Simulation summary

LiAuSe (P6₃/mmc)
functional: GGA-PBE
theoretical band gap E_g: 0.00 eV

rock-salt HgS
functional: PET-OMat-S (machine-learned potential)
Debye temperature (elastic): 187.0 K
experimental value: HgS (phase not stated): Debye temperature = 152 K (calorimetric, extrapolated to 0 K)

CuNi₃Sn₂Bi (Cm)
functional: PET-OMat-S (machine-learned potential)
lowest zone-centre optic mode frequency (negative when imaginary): 62.44 cm^-1

ordered AlP₀.₅As₀.₅ (P4̄m2), (001) biaxial strain, ε_∥ = +2.4%, ε_⊥ = 0
functional: GGA-PBE
mean distance to the closest neighbouring atom: 2.457 Å
smallest first-neighbour distance of arsenic: 2.501 Å
longest As–X distance (X = first-shell neighbor): 2.501 Å